When a Si vacancy with added 3 H near the interface of SiO2 on Si0.75Ge0.25(001) strained to Si (3.5 Å into the Si0.75Ge0.25 from interface 1) is calculated with DFT (r2SCAN) (remark: one site in one model; this method missed its lab check), the Si–H bond length in charge state 0 is 1.484 Å, the ωe of the Si-H stretch, charge state 0 is 2187 cm-1, the anharmonic Si-H stretch wavenumber, charge state 0 is 2099 cm-1, the harmonic Si-D stretch wavenumber at charge state 0 is 1573 cm-1 and the anharmonic ν(Si-D), q = 0 is 1529 cm-1.
We ran DFT (r2SCAN) on a regular Si-Si bond with added H and OH near the interface of SiO2 on Si(001) (0.2 Å into the amorphous SiO2 from interface 2) (remark: one site in one model; its depth differs with its charge; this method missed its lab check) and found that its Si–H bond length in charge state 0 is 1.461 Å, its ωe of the Si-H stretch, charge state 0 is 2368 cm-1, its anharmonic Si-H stretch wavenumber, charge state 0 is 2314 cm-1, its harmonic Si-D stretch wavenumber at charge state 0 is 1704 cm-1 and its anharmonic ν(Si-D), q = 0 is 1676 cm-1.